1. m-hafnium oxide, Sr(Hf)–Cu(i) complex, net charge -1 e: r2SCAN (remark: such values missed their lab check) O 1s binding energy shift relative to defect-free bulk in the initial-state approximation (single atom 3.2 Å from the defect centre) 0.41 eV, O 1s binding energy shift relative to defect-free bulk in the initial-state approximation (single atom 3.4 Å from the defect centre) -0.55 eV, O 1s binding energy shift relative to defect-free bulk in the initial-state approximation (single atom 3.5 Å from the defect centre) -0.14 eV, O 1s binding energy shift relative to defect-free bulk in the initial-state approximation (single atom 3.7 Å from the defect centre) -0.63 eV, O 1s binding energy shift relative to defect-free bulk in the initial-state approximation (single atom 3.8 Å from the defect centre) -0.15 eV, O 1s binding energy shift relative to defect-free bulk in the initial-state approximation (single atom 4.3 Å from the defect centre) -0.48 eV